| Compound | Space group | System | Method | Remark | Result | measured |
|---|---|---|---|---|---|---|
| In2Ti2O7 | C2/m | - | HSE06+BSE | - | binding energy of the lowest zero-momentum exciton 0.608 eV; lowest bright exciton energy 4.276 eV; n_BSE(589 nm) 2.161 | - |
| TaRuCoAl9 | R3 | - | DFT (PBEsol) | - | density of states N(E) averaged over approximately EF ± 0.4 eV 0.551 states/eV per atom; spin polarisation in the vicinity of the Fermi level -22.56 %; largest atomic spin magnetic moment 1.045 μB | - |
| Sr2AgGa | R3m | - | r2SCAN meta-GGA | - | E_f -0.33 eV/atom | - |
| Mg2P2O7 | P21/c | on the lattice of Fe2P2O7 | HSE06 hybrid DFT | - | theoretical electronic band gap 7.16 eV | - |
| MnNiTe2O8 | P-3m1 | - | HSE12s | doubtful: the run may have ended in a false, metastable or unconverged electronic or spin state | electron effective mass m* 1.11 m_0 | - |
| InAl2B2Sb4As | Imm2 | - | DFT (PBEsol) | doubtful: the gap is so narrow that the bands may be inverted | electron effective mass m* 0.18 m_0 | - |
| C2H8Cl2N4Se2Zn | P-1 | - | MACE-MPA-0+D3(BJ) (machine-learned potential) | - | shear modulus (VRH average) 4.44 GPa; VRH Young's modulus 12.00 GPa; Hill-averaged Poisson ratio 0.352 | - |
| trigonal Te | - | - | PBEsol+SOC | - | theoretical electronic band gap 0.00 eV | band gap 0.34 eV (hexagonal) |
| TaMo2O8 | C2/m | - | MACE-MPA-0 (machine-learned potential) | - | volume 16.5 A^3/atom | - |
| RuPd4IrSi3 | Amm2 | - | HSE06 hybrid DFT | - | E_f -0.68 eV/atom | - |
| ordered Hg0.4Zn0.6S | R3m | - | Stillinger-Weber (force field) | - | compression modulus 87 GPa | - |
| ZnHgSSe | P3m1 | on the lattice of CdHgSSe | DFT (PBEsol) | - | softest optical mode frequency at q = 0 (negative if unstable) 39.95 1/cm | - |